[PBEsol ΔSCF on r²SCAN+rVV10 geometries] Ge(100)-p(2×2) (clean, buckled dimers), surface Ge atom (bonded to 4 Ge, and to Zr of the adsorbate; 1.7 Å below the adsorbate-free surface's top heavy atom) beside the adsorbed product of the step ZrCl4 → ZrCl3* + Cl*, coverage 0.78 per nm² (remark: its lab check passed, but had no case like this; a 3p hole stands in for the 3d one; the product may have lower forms): Ge 3d5/2 binding energy (referenced to the vacuum level of the adsorbate-free surface, calibrated to one measured line) = 33.59 eV, germanium 3d5/2 core-electron binding energy shift (ΔCEBE) from the same level in the substrate = -0.23 eV